First-principles data

ordered CdS0.25Se0.25Te0.5 (C2/m) by PET-OMat-S (machine-learned potential) => formation energy from the elements -0.36 eV/atom